Computed values

When the first transition state in the aqueous cleavage of the Ge-Ge bond of Ge(SiH3)2(OH)-GeH3 (a cluster model of SiGe) by HF2⁻ (3 further explicit waters, etchant at 1 mol/L, direct path with no adduct; at this point: Ge-F forms and Ge-Ge breaks) is calculated with B3LYP-D4/C-PCM (remark: the vibrations don't confirm a saddle), the magnitude of the imaginary vibrational frequency is 16 cm-1. We ran B3LYP-D4/C-PCM on the first transition state for aqueous cleavage of the In-O bond in In(OH)F(H$_2$O)-OIn(OH)$_2$(H$_2$O), a cluster model of In$_2$O$_3$, by H$_2$O$_2$ with its O-O bond intact (3 further explicit waters, etchant at 1 mol/L, a path on which the metal first binds the new group; at this point: In-O forms) and found that its magnitude of the imaginary vibrational frequency is 88 cm-1 and its angle between the incoming and leaving groups at the reaction center is 85 degrees. When the transition state of the gas-phase ligand exchange V(N(CH3)2)4 + SiH2Cl2 → V(N(CH3)2)3Cl + SiH2ClN(CH3)2 (S = 1/2 pathway) is calculated with ωB97X-D3(BJ), the magnitude of the imaginary vibrational frequency is 101 cm-1, the sum of Hirshfeld charges on the atoms of the first reactant is 0.25 e and the net spin population on the first reactant fragment is 0.98. When TS2 of the HF$_2$⁻-mediated W-O bond cleavage with NH$_4$⁺ in water for the WO$_3$ model cluster WO$_2$(OH)-OWO$_2$OH (3 further explicit waters, etchant at 1 mol/L, its parts already together, a path on which the metal first binds the new group; at this point: W-F forms and H transfer) is calculated with B3LYP-D4/C-PCM, the magnitude of the imaginary vibrational frequency is 246 cm-1 and the W-F distance (forming bond) is 2.415 angstrom. When the transition state of the gas-phase insertion MoOCl3 + SiF2 → MoO(SiClF2)Cl2 (doublet path, step 2 of 2) is calculated with ωB97X-D3(BJ), the magnitude of the imaginary vibrational frequency is 103 cm-1, the sum of Hirshfeld charges on the atoms of the first reactant is -0.06 e and the net spin population on the first reactant fragment is 0.98. We ran ωB97X-D3(BJ) on the transition state of the gas-phase silylation Ti(CH3)2Cp2 + Si2H6 → Ti(SiH3)(CH3)Cp2 + SiH3CH3 (singlet reaction channel) and found that its magnitude of the imaginary vibrational frequency is 72 cm-1 and its sum of Hirshfeld charges on the atoms of the first reactant is 0.56 e. We ran ωB97X-D3(BJ) on the transition state of the gas-phase protolysis Rh(EtCp)(chd) + HBr → Rh(chd)Br + EtCpH (singlet path; EtCpH: 1-ethylcyclopentadiene, chd: 1,3-cyclohexadiene) and found that its magnitude of the imaginary vibrational frequency is 363 cm-1 and its sum of Hirshfeld charges on the atoms of the first reactant is 0.46 e. When the transition state of the gas-phase protolysis Ru(Me-amd)2(CO)2 + HCl → Ru(Me-amd)Cl(CO)2 + HMe-amd (singlet path, step 2 of 2; HMe-amd: N,N'-dimethylacetamidine, Me-amd: N,N'-dimethylacetamidinate) is calculated with ωB97X-D3(BJ), the magnitude of the imaginary vibrational frequency is 104 cm-1 and the sum of Hirshfeld charges on the atoms of the first reactant is 0.42 e. We ran ωB97X-D3(BJ) on the transition state of the gas-phase protolysis TiCpCl3 + HCl → TiCl4 + CpH (singlet path) and found that its magnitude of the imaginary vibrational frequency is 926 cm-1 and its sum of Hirshfeld charges on the atoms of the first reactant is -0.03 e. When the SiCl(CH$_3$)$_3$ + CH$_3$SH → SiCl(CH$_3$)$_2$(SCH$_3$) + CH$_4$ protolysis transition state in the gas phase (singlet reaction channel) is calculated with ωB97X-D3(BJ), the magnitude of the imaginary vibrational frequency is 878 cm-1, the Si–H distance for the extra bond between the two reactants is 1.77 angstrom, the bond order (Mayer) of the additional Si···H bonding interaction between the reactants is 0.18 and the sum of Hirshfeld charges on the atoms of the first reactant is 0.10 e. When the transition structure for formation of SiH$_2$F$_2$ and AlH$_2$F via gas-phase ligand exchange of SiHF$_3$ with AlH$_3$ (singlet reaction channel) is calculated with ωB97X-D3(BJ), the magnitude of the imaginary vibrational frequency is 100 cm-1, the Si–Al distance for the extra bond between the two reactants is 2.73 angstrom, the bond order (Mayer) of the additional Si···Al bonding interaction between the reactants is 0.20 and the sum of Hirshfeld charges on the atoms of the first reactant is -0.08 e. We ran ωB97X-D3(BJ) on the transition state of the gas-phase protolysis Ti(N(CH3)2)3Cp + HCOOH → Ti(N(CH3)2)2(HCOO)Cp + HN(CH3)2 (singlet path, step 2 of 2) and found that its magnitude of the imaginary vibrational frequency is 77 cm-1 and its sum of Hirshfeld charges on the atoms of the first reactant is 0.41 e. When the transition structure for formation of SiH$_2$(OCH$_3$)$_2$ and BH$_2$OCH$_3$ via gas-phase ligand exchange of SiH(OCH$_3$)$_3$ with BH$_3$ (singlet reaction channel) is calculated with ωB97X-D3(BJ), the magnitude of the imaginary vibrational frequency is 132 cm-1, the Si–B distance for the extra bond between the two reactants is 2.37 angstrom, the bond order (Mayer) of the additional Si···B bonding interaction between the reactants is 0.22 and the sum of Hirshfeld charges on the atoms of the first reactant is 0.12 e. We ran ωB97X-D3(BJ) on the transition state of the gas-phase abstraction Cu(dmap)2 + CH3 → Cu(CH3N(CH3)CHCH(CH3)O)(dmap) + CH4 (singlet path; dmap: 1-dimethylamino-2-propoxide) and found that its magnitude of the imaginary vibrational frequency is 570 cm-1, its Cu–C distance for the extra bond between the two reactants is 1.92 angstrom, its bond order (Mayer) of the additional Cu···C bonding interaction between the reactants is 0.95 and its sum of Hirshfeld charges on the atoms of the first reactant is 0.15 e. We ran ωB97X-D3(BJ) on the transition state of the gas-phase abstraction Al(CH3CH(CH3)O)(CH3)2 + NH2 → Al(CH3CH(CH2)O)(CH3)2 + NH3 (S = 1/2 pathway) and found that its magnitude of the imaginary vibrational frequency is 1122 cm-1, its Al–N distance for the extra bond between the two reactants is 2.04 angstrom, its bond order (Mayer) of the additional Al···N bonding interaction between the reactants is 0.50, its sum of Hirshfeld charges on the atoms of the first reactant is -0.15 e and its net spin population on the first reactant fragment is 0.48. When the abstraction TS for Si(CH$_3$)$_4$(g) + CH$_3$(g) → Si(CH$_2$)(CH$_3$)$_3$(g) + CH$_4$(g) (S = 1/2 pathway) is calculated with ωB97X-D3(BJ), the magnitude of the imaginary vibrational frequency is 1805 cm-1, the sum of Hirshfeld charges on the atoms of the first reactant is 0.01 e and the net spin population on the first reactant fragment is 0.49. When the fifth transition state in the aqueous cleavage of the Hf-N bond of Hf(NH2)3-NHHf(NH2)3 (a cluster model of a nitrogen-rich nitride of Hf) by H3PO4 (3 further explicit waters, etchant at 1 mol/L, a path on which the metal first binds the new group; at this point: Hf-N breaks) is calculated with B3LYP-D4/C-PCM, the magnitude of the imaginary vibrational frequency is 49 cm-1.